DFT results

We ran r2SCAN+rVV10 on Cs3Sb2Br9 (cesium antimony bromide) (P-3m1) and found that its shear modulus is 9 GPa and its Young's modulus is 22 GPa.